First-principles data

formula, system, method, remark, "Hf 4f7/2 core ionization energy (relative to the vacuum level of the surface with no adsorbate, calibrated using one experimental peak) [eV]"
amorphous HfO₂ surface at a coverage of 6.7 OH per nm², "surface Hf atom (bonded to 6 O, and to O of the adsorbate; 3.2 Å below the adsorbate-free surface's top heavy atom) beside intact adsorbed tBuCOOH, coverage 0.84 per nm²", HSE06 ΔSCF on r2SCAN+rVV10 geometries, "its lab check passed, but had no case like this; one small patch, and a learned potential made the glass; its calibration, in a metal, may not carry over; at best metastable, as a reacted form is lower; less sure for a transition metal in a compound", 20.85